First-principles data

compound; symmetry; system; observed; theory; remark; CBM depth below vacuum [eV]
NbP2S8; P-4n2; (001) surface plane, 2 S termination above P, from the bulk band edges; -; DFT-r2SCAN; -; 3.87
stannite Ag2CdGeSe4; I-42m; (103) surface plane, Ag termination above Se, from the bulk band edges; -; r2SCAN+rVV10; -; 5.15
Ba3PN; P63/mmc; (0001) surface, ending in half a plane of N over Ba3P, from the bulk band edges; -; r2SCAN+rVV10; -; 2.36
CaAgGe2O6; C2/c; (110) surface plane, O termination above Ca, from the bulk band edges; -; DFT-r2SCAN; -; 5.45
CoInTiS3; P21/m; (001) surface plane, S termination above TiS, from the bulk band edges; -; DFT-r2SCAN; -; 4.78
BGO (Bi4Ge3O12); -; (100) surface plane, a half layer of Ge termination above 2 O, from the bulk band edges; -; DFT-HSE06; -; 2.09
Cu2InAlSeS3; P1; (10-1) surface plane, S termination above Al, from the bulk band edges; -; DFT-r2SCAN; -; 4.59
MgNbF6; C2/m; (021) surface, ending in half a plane of F over half a plane of Mg, F, half a plane of F and Nb, from the bulk band edges; -; DFT-r2SCAN; -; 4.70
Mg2SnGeP4; I-4; (110) surface plane, MgGeP2 termination above P, from the bulk band edges; -; DFT-HSE06; -; 3.64
K3YV2O8; P-3m1; (0001) surface, ending in half a plane of K over O, from the bulk band edges; -; DFT-HSE06; -; 2.14
RhSbO4; I41md; (101) surface, ending in O over RhO2, from the bulk band edges; -; DFT-HSE06; -; 5.65
t-Se; -; (01-11) surface plane, a half layer of Se termination above Se and Se, from the bulk band edges; Se (hexagonal, P3121): electron affinity 4.73 eV; DFT-HSE06; -; 3.84
YPO4; P21/c; (001) surface, ending in O over 2 O, from the bulk band edges; -; DFT-r2SCAN; -; 1.81
ordered Mg0.5Hg0.5O; R-3m; (11-20) surface plane, MgHgO2 termination above MgHgO2, from the bulk band edges; -; DFT-r2SCAN; -; 3.40
Nd3TaO7; C2221; (001) surface, ending in O over O and NdTa, from the bulk band edges; -; DFT-r2SCAN; 4f levels left out; 1.92
ordered CdTe0.5Se0.5; P-4m2; (100) surface plane, CdSe termination above CdTe, from the bulk band edges; -; DFT-HSE06; -; 4.50
AgCuCdSiS4; I-4; (001) surface plane, Ag (out of AgCu) termination above 2 S, from the bulk band edges; -; DFT-r2SCAN; -; 3.63
La3Gd5O12; I212121; (111) surface plane, 2 O termination above O, from the bulk band edges; -; DFT-r2SCAN; -; 1.49
CsN3O4; Pca21; (110) surface plane, NO termination above O, a half layer of N4O2 and Cs, from the bulk band edges; -; DFT-r2SCAN; -; 4.13
ordered MgTe0.5Se0.5; Cm; (30-1) surface plane, Mg termination above Mg2Te2Se2, from the bulk band edges; -; r2SCAN+rVV10; -; 3.30
Ca4V2O9; P-3c1; (0001) surface plane, Ca termination above 3 O, from the bulk band edges; -; DFT-r2SCAN; -; 1.36
scheelite SrWO4; I41/a; (112) surface plane, O termination above O, from the bulk band edges; -; DFT-r2SCAN; -; 2.72
HgC4N3H5Cl2; P21/m; (001) surface plane, H termination above C and 2 H, from the bulk band edges; -; r2SCAN+rVV10; -; 3.00
Cu4HfTe4; I-42m; (001) surface plane, Cu termination above 2 Te, from the bulk band edges; -; r2SCAN+rVV10; -; 2.82